Simulation summary

Within DFT (PBEsol), Y₂Sc₃In₂N₇ (No. 160) (ε_biax = +0.5% in the (0001) plane) is found to have a perpendicular strain ε⊥ along the (0001) normal of -0.275 %.